DFT results

| compound | space group | case | theory | remark | result |
|---|---|---|---|---|---|
| missing N atom near the interface of an Al2SiO5 film on GaN(0001) | - | 3.5 Å inside GaN from its N-polar (000-1) interface with Al2SiO5 (interface 2), bonded to 4 Ga | DFT-HSE06 | one site in one model | total spin magnetic moment (q = +3) 0.00 μB; smallest Ga-Ga interatomic distance across the vacant site (charge state +3) 3.62 Å |
| Σ3 (55-1)/(117)[1-10] asymmetric tilt grain boundary in fcc Cu | - | loaded along the interface normal at 0 K with lateral lattice parameters held, 53-site bicrystal, 2.5 Å narrowest in-plane repeat, 13 Å between GBs, 450 eV cutoff, strain with respect to the clean bicrystal's length | DFT-r2SCAN | not fully relaxed | maximum void radius (center to nearest nucleus) at 18% strain 3.5 Å; largest shear offset between neighbouring atoms at 18% strain 2.2 Å |
| interstitial O near the interface of Al2O3 on cation-terminated In0.5Ga0.5As(001) | - | 0.7 Å into the In0.5Ga0.5As from interface 2, the lower cation-terminated (001) face of In0.5Ga0.5As against Al2O3, bonded to 1 Al + 1 Ga + 1 In at charge 0, bonded to 1 Al + 1 Ga at charge -2 | DFT-HSE06 | one site in one model; a metastable level; the defect moves or rebonds away from this site; not converged with the cell's size; this method missed its lab check; includes rebonding | mass-weighted displacement ΔQ between charge states -1 and -2 22.2 amu^½ Å |
| α-quartz GeO2 | P3_121 | Ni_{i} center | DFT-r2SCAN | a lower state may be missing | Ni local moment for q = +2 (PAW sphere) 1.69 μB; Ni local moment for q = +1 (PAW sphere) 0.98 μB; Ni local moment for q = -1 (PAW sphere) 0.79 μB |